Pb1 Se1 Te1 Zn1 (R3m) was studied in B3LYP+SOC, where its calculated band gap equals 1.22 eV.

Within DFT-LDA, Cd1 N2 Si1 (I-42d) (at 20 GPa) is found to have a static permittivity of 9.6.

Within DFT (PBEsol), Ag1 Al7 (Cmmm) (on the lattice of CuAl7) is found to have an electron-phonon coupling constant λ of 0.378 and an electrons' mean free path at 300 K of 15.71 nm.

Al1 B1 S4 Zn1 (I-4) was studied in DFT-LDA, where its lowest optical phonon at the zone centre (negative if imaginary) equals 123.7 cm⁻¹.

Al1 N1 Nb2 (P63/mmc) was studied in DFT (r2SCAN), where its volume equals 13.9 Å³ per atom.

Cs2 Fr1 O4 Ta1 (I-42m) was studied in HISS, where its lowest optical phonon at the zone centre (negative if imaginary) equals -43.73 cm⁻¹.

TiRh5 (Cmmm) (at 15 GPa) was studied in DFT (r2SCAN), where its longest distance from Ti to its first shell of neighbours equals 2.659 Å and its change in volume equals -4.991 %.

Within PBEsol+SOC, KLa2FeO6 (R-3) is found to have a largest spin moment on one atom of 2.316 μB and a largest orbital moment on one atom, in size of 0.007 μB.

Within DFT (r2SCAN), Ge1 Y1 Zn2 (P4/mmm) (+2.4% biaxial strain in the (001) plane) is found to have a lowest optical phonon at the zone centre (negative if imaginary) of 34.33 cm⁻¹.

Within PET-OMat-S+D3(BJ) (machine-learned potential), Ba1 In2 Se3 Te1 (C2) (-3% biaxial strain in the (100) plane) is found to have a volume of 31.1 Å³ per atom.

As2 Ga3 In1 P2 (P-4m2) was studied in DFT (r2SCAN), where its volume equals 22.8 Å³ per atom.

HfTiSi (P-62m) was studied in PET-OMat-S (machine-learned potential), where its volume equals 17.3 Å³ per atom.

Hg1 Se4 Si1 Tl2 (I-42m) (at 2 GPa) was studied in MACE-MPA-0 (machine-learned potential), where its volume equals 27.2 Å³ per atom.

As2 La1 Mg2 (P-3m1) was studied in hybrid DFT (HSE06), where its density of states within about 0.2 eV of the Fermi level equals 0.302 states/eV per atom, its shear modulus (Hill average) equals 40.69 GPa, its Young's modulus (Hill average) equals 101.3 GPa, its elastic constant C11 equals 115.1 GPa, its elastic constant C12 equals 40.29 GPa and its elastic constant C13 equals 44.19 GPa.

Within hybrid DFT (HSE06), Mn2 Se4 Si1 (Cmmm) is found to have a net moment of 0.00 μB per atom.

Within hybrid DFT (HSE06), N1 Ta2 Zr1 (P4/nmm) is found to have a density of states within about 0.2 eV of the Fermi level of 0.489 states/eV per atom.

Within hybrid DFT (HSE06), Fe2 Ga1 V1 (P4/mmm) (remark: without LO-TO splitting) is found to have a top optical phonon of 342 cm⁻¹.

Within DFT (r2SCAN), Co1 Nb4 Pd1 Ti6 (I4/mmm) is found to have a volume of 16.3 Å³ per atom.

V3IrRh2 (C2/m) was studied in DFT (r2SCAN), where its volume equals 13.5 Å³ per atom.

Within DFT (r2SCAN), Mo4 Nb2 W3 (P-3m1) is found to have a volume of 16.2 Å³ per atom.

Within DFT (r2SCAN), As2 Be2 Ge1 Sb2 Sn1 (C2) is found to have an energy of formation of -0.09 eV per atom.

Fe2C (I4/mcm) (on the lattice of Fe2B) was studied in DFT (PBEsol) (remark: without LO-TO splitting), where its top optical phonon equals 377 cm⁻¹.

wurtzite cadmium monosulfide was studied in DFT (r2SCAN), where its lowest optical phonon at the zone centre (negative if imaginary) equals 42.00 cm⁻¹, its mean lattice thermal conductivity at 300 K equals 14.78 W/(m K), its lattice thermal conductivity across the c axis at 300 K equals 14.53 W/(m K), its lattice thermal conductivity along the c axis at 300 K equals 15.29 W/(m K) and its mean lattice thermal conductivity at 300 K with a single isotope of each element equals 15.57 W/(m K). Measurements on it find a thermal conductivity of 20 W/(m K) (300 K, approximate), a thermal conductivity of 14 W/(m K) (greenockite, in the basal plane) and a thermal conductivity of 0.2 W/(cm K) (wurtzite, along c).

Within r²SCAN0, AlBP2 (P-4m2) (on the lattice of AlBAs2) is found to have a calculated smallest direct gap of 2.442 eV.

Al6 As1 B1 Sb6 (R3m) was studied in DFT (PBEsol), where its volume equals 26.6 Å³ per atom.

Ca1 N2 Sr1 Zn1 (I4mm) was studied in SevenNet-l3i5 (machine-learned potential), where its volume equals 18.0 Å³ per atom.

Within DFT (PBEsol), Cd3 Mg2 S3 Se2 (R3m) is found to have a calculated smallest direct gap of 0.923 eV.

Nb1 Ni2 (Immm) was studied in DFT (PBEsol), where its bulk modulus equals 218 GPa.

Within WC, Ba3 Zn2 (P-3m1) is found to have a density of states within about 0.2 eV of the Fermi level of 0.923 states/eV per atom.

Hf1 Nb2 (Cmmm) was studied in DFT (r2SCAN), where its density equals 10.39 g/cm³, its mean distance to the nearest neighbour equals 2.837 Å, its lattice constant a equals 4.818 Å, its lattice constant b equals 14.46 Å, its lattice constant c equals 3.343 Å and its mean distance from the Hf site to its 8 nearest neighbours equals 2.995 Å.

Within GW (G0W0@r²SCAN), Be1 Hg3 S4 (I-42m) (+0.5% biaxial strain in the (001) plane) is found to have a calculated band gap of 1.31 eV.

Within DFT (r2SCAN), Pb1 Si1 Sn1 (Imm2) is found to have an energy of formation of 0.27 eV per atom.